DFT results

1. 3C-SiC (F-43m), Mo$_{Si}$ center, charge q = 0, 2S = 2: r2SCAN + T-matrix (remark: not checked against measurements; leaves out scattering by the defect's spin or reorientation) phonon-scattering resonance frequency f$_{res}$ 4.4 THz
2. a free-standing (111) film of 5 cation layers cut from cubic P-43m ZrO2, at -1.5% biaxial strain, bare, held to its symmetry: r2SCAN+rVV10 (remark: not checked against measurements) bulk in-plane stress parallel to the 7.11 Å cell axis at the film's strain (negative if compressive) -4.06 GPa, bulk in-plane stress normal to the 7.11 Å cell axis at the film's strain (negative if compressive) -4.07 GPa, σ$_{12}$ magnitude for bulk material strained to match the film (axis 1 along the 7.11 Å cell edge, axis 2 in-plane) 0.01 GPa
3. non-crystalline Si$_{3}$N$_{4}$ with 4.3 surface NH$_{2}$ and 4.3 surface NH per square nanometer, bis(ethylcyclopentadienyl)ruthenium adsorbed, 10 Pa gas pressure, 1.16 nm² cell: transition-state theory on rev-vdW-DF2//r2SCAN+rVV10 (remark: not checked against measurements; crowded by its periodic images; one patch of a glass that a learned potential made; the slab has a lower form) log10 of the equilibrium fractional coverage by the intact molecule at 250 °C, ignoring reactions -6.8
4. bixbyite In$_{2}$O$_{3}$, nearest-neighbor C$_{O}$–N$_{O}$ pair, charge +3, C1 symmetry, local vibrational mode: the 3rd highest of 7: HSE06 at r2SCAN's lattice (remark: its lab check passed, but had no case like this) wave number within the harmonic approximation 1036 cm-1